Simulation summary

Q: What does BEEF-vdW give for Ba2Cu3Ga (space group Pmm2, orthorhombic)?
A: The formation energy per atom is -0.19 eV/atom.

Q: What does DFT-HSE06 give for Ni5Sn (space group R32, rhombohedral)?
A: The computed energy gap is 0.00 eV.